Calculated properties

## AgAuTeSe3 (No. 11), fluorine-on-selenium substitution, Wyckoff position 2e at (0.4, 0.25, 0.35)
HSE06 results
(1+/0) CTL above the VBM: 0.20 eV
(1+/0) CTL below the CBM: 0.02 eV

## Cd2GeSiP4 (I-4), P vacancy
DD-RSH-CAM results
remark: further charges may be stable
(3+/1+) CTL above the VBM: 0.06 eV
(3+/1+) CTL below the CBM: 2.03 eV
(1+/0) CTL above the VBM: 0.85 eV
(1+/0) CTL below the CBM: 1.24 eV
(0/1-) CTL above the VBM: 0.88 eV
(0/1-) CTL below the CBM: 1.21 eV

## monoclinic HfO2 (P21/c), Ba on Hf's site next to Sn on Hf's site
HSE06 results
remark: some electrons of Ba_Hf–Sn_Hf(-4) may be the host's own; the host may rearrange around Ba_Hf–Sn_Hf(-4)
(2-/4-) CTL above the VBM: 4.96 eV
(2-/4-) CTL below the CBM: 0.73 eV

## Ag2BeSiS4 (I-4), S on Si's site
r2SCAN with HSE06 band edges results
(1-/2-) CTL above the VBM: 1.89 eV
(1-/2-) CTL below the CBM: 1.49 eV
(2-/4-) CTL above the VBM: 2.79 eV
(2-/4-) CTL below the CBM: 0.59 eV

## K2AuP (Cmcm), interstitial K
r2SCAN+rVV10 with HSE06 band edges results
(1+/0) CTL above the VBM: 1.46 eV
(1+/0) CTL below the CBM: 0.03 eV

## Ag2HfF6 (P-62m), S on F's site, site 3g at 0.66 0 0.5
DD-RSH-CAM results
remark: further charges may be stable
(1+/0) CTL above the VBM: 2.70 eV
(1+/0) CTL below the CBM: 4.55 eV
(0/1-) CTL above the VBM: 3.99 eV
(0/1-) CTL below the CBM: 3.27 eV

## BiAsSe3 (R3m), As vacancy
r2SCAN+rVV10 with HSE06 band edges results
remark: further charges may be stable
(1+/3-) CTL above the VBM: 0.28 eV
(1+/3-) CTL below the CBM: 0.49 eV

## Ca4LaO(BO3)3 (No. 8), calcium vacancy, 4b position, fractional coordinates 0.13, 0.32, 0.34
r2SCAN with HSE06 band edges results
remark: further charges may be stable
(1-/2-) CTL above the VBM: 2.08 eV
(1-/2-) CTL below the CBM: 3.98 eV